Computed values

Crystal & Space group & Case & Method & Remark & RMS atomic displacement from lattice sites [angstrom] & Largest principal lattice strain in any cell vs. the perfect crystal at the same volume (±2 points) [%] \\
\hline
NiSi$_2$ (nickel disilicide) & Fm$\bar{3}$m & W randomly substituted for Ni, Ni-site fraction 36%, overall site fraction 12.1/100 & PBEsol & many defects may have changed form on relaxing; a cell changed shape, which a film might not allow; not fully relaxed & 0.36 & 4.0 \\
Al & Fm-3m & randomly placed Ru atoms on Al sites, 5.8 per 100 lattice sites & PBEsol & - & 0.09 & 0.5 \\
RuAl & Pm-3m & randomly placed Sb atoms on Al sites, 25.0 per 100 lattice sites, or 50% of the Al sites & PBEsol & - & 0.07 & 0.2 \\